{"compound": "gas-phase dissociation In(NMe3) → In + NMe3", "method": "r²SCAN-D4//ωB97X-D3(BJ)", "remark": "not checked against measurements", "BDE(0 K) [eV]": 0.44}
{"compound": "gas-phase dissociation Ru(C2Me2)(CO)3 → Ru(C2Me2)(CO)2 + CO", "system": "C2Me2: 2-butyne", "method": "B2GP-PLYP-D3(BJ)//ωB97X-D3(BJ)", "remark": "not checked against measurements", "BDE(0 K) [eV]": 1.56}
{"compound": "SiF3(OSiH3) → SiF2(OSiH3) + F (gas phase)", "method": "B2GP-PLYP-D3(BJ)//ωB97X-D3(BJ)", "remark": "not checked against measurements", "BDE(0 K) [eV]": 6.98}
{"compound": "the gas-phase dissociation SiHCl → SiCl + H", "method": "r²SCAN-D4//ωB97X-D3(BJ)", "remark": "not checked against measurements", "BDE(0 K) [eV]": 2.96}